DFT results

Calculations on Y₆C₂AsS₃ (C2/m) with DFT-r2SCAN yield an elastic constant (C11) of 201 GPa, an elastic constant (C12) of 38.5 GPa, an elastic constant (C13) of 50.6 GPa, an elastic constant (C22) of 197 GPa, an elastic constant (C23) of 68.6 GPa and an elastic constant (C33) of 180 GPa.